Calculated properties

r2SCAN meta-GGA gives HfTiMn3Si [P63mc] an energy of formation of -0.40 eV/atom.

a fit to the RPA's screening (on r²SCAN's bands) predicts that MgGa2SiAs4 [I-42m, tetragonal] has an inverse range of the screening of 1.18 Å⁻¹.

r²SCAN+rVV10 predicts that bismuth nickel sulfide (Bi2NiS4) [C2/m, monoclinic] has a calculated band gap of 1.06 eV.

r2SCAN meta-GGA gives strontium vanadium oxide (SrVO3) [P-3m1, trigonal] (remark: the magnetic order is undecided) a net moment of 0.20 μB/atom.

r²SCAN+U+rVV10 predicts that TiCF7 [P2_1, monoclinic] has a density of 2.98 g/cm³ and an energy above competing phases of 30 meV/atom.

r2SCAN meta-GGA gives calcium titanium fluoride (Ca2TiF6) [P-3m1, trigonal] (remark: the magnetic order is undecided) a net moment of 0.22 μB/atom.

G0W0 from HSE06 with spin-orbit coupling predicts that hafnium tantalum selenide (HfTa2Se4) [Pnnm, orthorhombic] (start: HSE06) has a margin of the class by G0W0 of 0.76 eV, an inversion energy by G0W0 (negative if inverted) of 0.76 eV and a lasting inversion energy by G0W0 of 0.76 eV.

r2SCAN meta-GGA predicts that thulium iron telluride (TmFe2Te4) [P-3m1, trigonal] has a density of 5.86 g/cm³, an energy above competing phases of 119 meV/atom and a states at Fermi level of 0.19 per eV per atom.

r2SCAN meta-GGA gives Nb2HgZn2Al2Si2 [P2_1/m, monoclinic] a volume of 16.4 Å³/atom.

r²SCAN+rVV10 gives Al2Te2S [Cc] a density of 3.93 g/cm³, an energy above competing phases of 38 meV/atom and a cohesive energy of 3.85 eV/atom.

As measured, VI3 (phase not stated) has a density of 5.21 g/cm³ (298 K). r²SCAN+U+rVV10 gives VI3 [P63/mcm] a density of 5.00 g/cm³ and an energy above competing phases of 31 meV/atom.

r2SCAN meta-GGA gives V2C18SbTe3 [P-3m1] (remark: the magnetic order is undecided) a net moment of 0.09 μB/atom.